formula, space group, method, mean distance from the Nb site to its first shell of neighbours [Å]
Nb2 O9 Pb3 Zr1, "Cm, monoclinic", PBEsol, 2.016
Ag1 Nb3, "P2/m, monoclinic", r²SCAN, 3.014